DFT results

r2SCAN ΔSCF on r2SCAN+rVV10 geometries predicts that a C atom (in C9H24HfN3; bonded to 2 H, N and C; one of 3 alike) of the adsorbed product of the step O-H* + Hf(NEtMe)4 → O-Hf(NEtMe)3* + HNEtMe on α-Al2O3 (0001) (hydroxylated, bridging OH: 15.3 nm⁻²) (at a coverage of 0.73/nm²) (remark: not checked against measurements; the product may have lower forms) has a core-level C 1s binding-energy shift (relative to C bonded to 2 H, N and C in gaseous Hf(NEtMe)4) of -1.56 eV, an initial-state part of the C 1s shift (relative to C bonded to 2 H, N and C in gaseous Hf(NEtMe)4) of -0.83 eV and a final-state (screening) part of the C 1s shift (relative to C bonded to 2 H, N and C in gaseous Hf(NEtMe)4) of -0.73 eV.
PBEsol ΔSCF on r2SCAN+rVV10 geometries gives a C atom (bonded to 3 H and In; one of 3 alike) of intact adsorbed InMe3 on (101)-oriented α-cristobalite SiO2 with surface concentrations of 2.4 × 10¹⁴ OSi(CH3)3/cm² and 2.4 × 10¹⁴ OH/cm² (at a coverage of 0.61/nm²) (remark: not checked against measurements; one of several forms of this termination) a core-level C 1s binding-energy shift (relative to C bonded to 3 H and In in gaseous InMe3) of -1.49 eV.
PBEsol ΔSCF on r2SCAN+rVV10 geometries gives a C atom (bonded to H and 2 C, and to Mo of the surface) of intact adsorbed CoCp2 on bare (110)-oriented molybdenum surface (at a coverage of 0.89/nm²) (remark: not checked against measurements; partly dissociated, with a bond stretched by over 18%) a core-level C 1s binding-energy shift (relative to C bonded to 4 H in gaseous CH4, after adding the adsorbate-free surface's work function) of -2.22 eV.
RPBE ΔSCF on r2SCAN+rVV10 geometries predicts that a C atom (in C9H15Pt; bonded to 2 H and C, and to Ir of the surface) of the adsorbed product of the step Pt(MeCp)Me3 → C9H15Pt* + H* (Pt(MeCp)Me3 dissociates at a C-H bond of the ring's methyl) on bare Ir(111) (coverage 0.98 per nm²) (remark: not checked against measurements; the product may have lower forms) has a core-level C 1s binding-energy shift (relative to C bonded to 3 H and C in gaseous Pt(MeCp)Me3, after adding the adsorbate-free surface's work function) of -1.56 eV.
RPBE ΔSCF on r2SCAN+rVV10 geometries gives a C atom (bonded to 3 H and C; one of 3 alike) of intact adsorbed tBuOH on Ru(0001)-(2×2) with 0.25 ML of O in hcp sites (at a coverage of 0.99/nm²) (remark: not checked against measurements; the hole is probably overscreened in this small cell) a core-level C 1s binding-energy shift (relative to C bonded to 3 H and C in gaseous tBuOH, after adding the adsorbate-free surface's work function) of -0.57 eV.
RPBE ΔSCF on r2SCAN+rVV10 geometries predicts that a C atom (bonded to H, 2 C and Ni; one of 8 alike) of intact adsorbed NiCp2 on bare NiSi(010), in the setting Pnma, whose b is the shortest axis (coverage 0.89 per nm²) (remark: not checked against measurements; the thin slab distorts; the surface is metastable, as it has a lower form; partly dissociated, with a bond stretched by over 18%; the hole is probably overscreened in this small cell; a charge-transfer final state, so the main line may lie higher) has a core-level C 1s binding-energy shift (relative to C bonded to 4 H in gaseous CH4, after adding the adsorbate-free surface's work function) of -1.65 eV.
PBEsol ΔSCF on r2SCAN+rVV10 geometries predicts that a C atom (bonded to 3 H and C; one of 2 alike) of intact adsorbed AlMe2(OiPr) on hydroxylated monoclinic HfO2 (-111) facet with 2.3 terminal OH and 2.3 μ-OH groups per nm² (at a coverage of 0.76/nm²) (remark: not checked against measurements) has a core-level C 1s binding-energy shift (relative to C bonded to 3 H and C in gaseous AlMe2(OiPr)) of -0.97 eV.
r2SCAN ΔSCF on r2SCAN+rVV10 geometries predicts that a C atom (in C7H7O; bonded to 3 C) of reacted benzaldehyde (turned into C7H7O (with H from the slab, on Si)) on dimerized Si(100) (2×1) with a monolayer of H, one on each dimer atom (at a coverage of 0.85/nm²) (remark: not checked against measurements; other products may be lower) has a core-level C 1s binding-energy shift (relative to C bonded to 3 C in gaseous benzaldehyde) of -1.44 eV, an initial-state part of the C 1s shift (relative to C bonded to 3 C in gaseous benzaldehyde) of -0.07 eV and a final-state (screening) part of the C 1s shift (relative to C bonded to 3 C in gaseous benzaldehyde) of -1.37 eV.
HSE06 ΔSCF on r2SCAN+rVV10 geometries gives a C atom (bonded to 2 H, and to N of the surface) of intact adsorbed CH2 on (0001) face of beta-Si3N4 bearing 6.0 NH2 and 6.0 NH species per square nanometre (at a coverage of 0.67/nm²) (remark: not checked against measurements; at best metastable, as a reacted form is lower) a core-level C 1s binding-energy shift (relative to C bonded to 4 H in gaseous CH4) of -3.76 eV.
PBEsol ΔSCF on HSE06 geometries predicts that a C atom (bonded to 4 Si at 1.82 to 1.88 Å; 1.8 Å from the defect's centre; 2.3 Å into the 4H-SiC from the interface) at a Si dangling bond (backed by three C) (charge 0; spin moment 1 μB; 0.8 Å into the 4H-SiC from the interface) in a stack of SiO2/4H-SiC(11-20) (remark: atoms' shifts narrowly missed their lab check; one small model of the interface; the mean of any spin-split line) has a core-level C 1s binding-energy shift (relative to the mean line inside the 4H-SiC without the defect) of -0.13 eV.
r2SCAN ΔSCF on r2SCAN+rVV10 geometries predicts that a C atom (in CH3Ga; bonded to 3 H and Ga) of the adsorbed product of the step O-H* + O-GaMe2* → (O)2GaMe* + CH4 (earlier: GaMe3 binds at O-H and loses Me as CH4) on a-InGaZnO4 functionalized with OH at 6.9 groups/nm² (at a coverage of 0.86/nm²) (remark: not checked against measurements; one small patch, and a learned potential made the glass; the surface is metastable, as it has a lower form; the product may have lower forms) has a core-level C 1s binding-energy shift (relative to C bonded to 3 H and Ga in gaseous GaMe3) of -0.45 eV, an initial-state part of the C 1s shift (relative to C bonded to 3 H and Ga in gaseous GaMe3) of 0.41 eV and a final-state (screening) part of the C 1s shift (relative to C bonded to 3 H and Ga in gaseous GaMe3) of -0.86 eV.